Calculated properties

r²SCAN on r²SCAN+rVV10 geometries predicts that bulk brookite (Pbca) TiO2 (remark: not checked against measurements; these methods wrongly put other TiO2 phases below rutile) has an energy relative to the bulk rutile (P42/mnm) phase of -28.7 meV per cation.